Calculated properties

Within a mean-field microkinetic model on rev-vdW-DF2 (worse than guessing on published processes), thermal ALD of Rh on Rh(111) from [RhCl(PF3)2]2, then CH3OH (doses: 10 Pa for 2 s then 100 Pa for 10 s, with 5 s purges) (remark: this model missed its lab check; no growth of Rh; that may be false, as this functional puts deposition too far uphill) is found to have a net Rh growth per cycle at 300 °C of 0.024 atoms/nm².
RhSi growth on the Si-terminated (011) surface of MnP-type RhSi (lattice parameters b < a < c) by thermal ALD with Rh(CH₂CHCH₂)(CO)₂ first, SiH₄ second and H₂ third (doses: 10 Pa for 2 s then 100 Pa for 10 s then 100 Pa for 10 s, with 5 s purges) was studied in a mean-field microkinetic model on RPBE//rev-vdW-DF2 (worse than guessing on published processes) (remark: this model missed its lab check; growth from the precursor alone may be false; the model has no sink for the precursor's carbon, so any that stays limits growth; self-limited growth; the deposit may be partly another silicide or the metal), where its net Rh growth per cycle at 200 °C equals 6.4 atoms/nm² and its net Si growth per cycle at 200 °C equals 7.5 atoms/nm².